Simulation summary

According to r2SCAN meta-GGA, Cs2 Ni3 Pd1 Te4 [C222] has a bulk modulus B of 35 GPa.

According to HSE06 hybrid DFT, calcium ferrite-type magnesium aluminium oxide [Pnma] has a theoretical E_g (direct) of 7.14 eV.

At the learned potential, on a structure that it relaxed and DFT didn't level, Ni2 Se3 (100) [Pbcn] (slab: large) shows a MLIP adsorption energy of O (MLIP-relaxed structure, no DFT relaxation) of 2.22 eV, a MLIP adsorption energy of OOH at the MLIP-relaxed geometry, without DFT relaxation of 4.55 eV and an O adsorption energy minus OOH adsorption energy from a machine-learned potential (geometry optimised with that potential, not DFT) of -2.33 eV.

At the the study of doping limits (r2SCAN+rVV10, against HSE06's band edges) level, Li2 Se3 Si1 Te1 Zn1 [Pmn2_1] shows an E_pin(p-type) − E_VBM of 0.47 eV, an upper limit of the Fermi level under n-type doping, measured down from the CBM of 1.23 eV and a doping limit (lesser of n-type and p-type) of 0.47 eV.